| crystal | space group | system | theory | theoretical energy gap between occupied and unoccupied states [eV] |
|---|---|---|---|---|
| Al<sub>6</sub>N<sub>5</sub>P | P31m | neutral N antisite on the Al site (site 2 of 3), calculated in a cell of 36 atoms | WC | 1.172 |